Calculated properties

bare (111)-oriented aluminum surface, surface Al atom (bonded to 8 Al, and to Co of the adsorbate; 0.2 Å above the adsorbate-free surface's top heavy atom) beside the adsorbed product of the step CoCp2 → Co(C5H5)* + C5H5*, surface coverage 0.91 nm⁻² by PBEsol ΔSCF on r2SCAN+rVV10 geometries (remark: its lab check passed, but had no case like this; the product may have lower forms) → EB(Al 2p3/2) (EF = 0, calibrated to one experimental line) 72.89 eV, Al 2p3/2 BE shift from the substrate signal 0.25 eV
bare AlN(10-10), surface Al atom (bonded to 3 N, and to O of the adsorbate; level with the adsorbate-free surface's top heavy atom) beside reacted AlMe2(OiPr) (split into C4H10AlO (on Al and N) and CH3 (on Al)), coverage 0.59 per nm² by r2SCAN ΔSCF on r2SCAN+rVV10 geometries (remark: its lab check passed, but had no case like this; its calibration, in a metal, may not carry over; other products may be lower) → binding energy Eb of the aluminum 2p3/2 level with respect to the vacuum level of the surface without adsorbates (calibrated to one measured line) 77.96 eV
Al2O3 (amorphous, bare surface), surface Al atom (bonded to 5 O; 2.4 Å below the adsorbate-free surface's top heavy atom) beside intact adsorbed AlCl3, surface coverage 0.90 nm⁻² by r2SCAN ΔSCF on r2SCAN+rVV10 geometries (remark: its lab check passed, but had no case like this; one small patch, and a learned potential made the glass; partly dissociated, with a bond stretched by over 18%; its calibration, in a metal, may not carry over; a bond of the surface opens) → binding energy Eb of the aluminum 2p3/2 level with respect to the vacuum level of the surface without adsorbates (calibrated to one measured line) 80.48 eV
NH2/H-terminated Si(100)-(2×1) (one of each per dimer, all NH2 on the same side of the dimer row), Al atom (bonded to O and 2 C, and to N of the surface) of intact adsorbed AlMe2(OiPr), surface coverage 0.85 nm⁻² by r2SCAN ΔSCF on r2SCAN+rVV10 geometries (remark: its lab check passed, but had no case like this; its calibration, in a metal, may not carry over) → binding energy Eb of the aluminum 2p3/2 level with respect to the vacuum level of the surface without adsorbates (calibrated to one measured line) 76.78 eV
hydroxylated monoclinic HfO2(001) surface (7.6 bridging OH/nm²), Al atom (bonded to 3 Cl, and to O of the surface) of intact adsorbed AlCl3, surface coverage 0.95 nm⁻² by HSE06 ΔSCF on r2SCAN+rVV10 geometries (remark: its lab check passed, but had no case like this; its calibration, in a metal, may not carry over; at best metastable, as a reacted form is lower) → binding energy Eb of the aluminum 2p3/2 level with respect to the vacuum level of the surface without adsorbates (calibrated to one measured line) 79.93 eV
OH/H-terminated Ge(100)-(2×1) (one of each per dimer, all OH on the same side of the dimer row), Al atom (in C2H6Al; bonded to 2 C, and to 2 O of the surface) of the adsorbed product of the step O-H* + AlMe3 → O-AlMe2* + CH4, surface coverage 0.78 nm⁻² by PBEsol ΔSCF on r2SCAN+rVV10 geometries (remark: its lab check passed, but had no case like this; its calibration, in a metal, may not carry over; the product may have lower forms) → binding energy Eb of the aluminum 2p3/2 level with respect to the vacuum level of the surface without adsorbates (calibrated to one measured line) 77.24 eV
clean (100) surface of TiN, Al atom (in C4H10AlO; bonded to O and C, and to 2 N and 2 Ti of the surface) of the adsorbed product of the step AlMe2(OiPr) → AlMe(OiPr)* + Me*, surface coverage 0.86 nm⁻² by r2SCAN ΔSCF on r2SCAN+rVV10 geometries (remark: its lab check passed, but had no case like this; the program warned about the relaxation's electronic state; its calibration, in a metal, may not carry over; the product may have lower forms) → EB(Al 2p3/2) (EF = 0, calibrated to one experimental line) 74.16 eV
hydroxylated β-Ga2O3(010) (5.8 terminal OH/nm², 5.8 bridging OH/nm²), Al atom (in C4H10AlO; bonded to O and C, and to 3 O of the surface) of the adsorbed product of the step O-H* + AlMe2(OiPr) → O-AlMe(OiPr)* + CH4, surface coverage 0.73 nm⁻² by r2SCAN ΔSCF on r2SCAN+rVV10 geometries (remark: its lab check passed, but had no case like this; its calibration, in a metal, may not carry over; the product may have lower forms) → binding energy Eb of the aluminum 2p3/2 level with respect to the vacuum level of the surface without adsorbates (calibrated to one measured line) 78.94 eV